Computed values

LiMgPdAs (P4/nmm) (no spin) was studied in r²SCAN, where its E_form equals -0.54 eV atom⁻¹. Mg3Ca2N4 (P6_3/mmc) was studied in r²SCAN, where its E_form equals -0.81 eV atom⁻¹.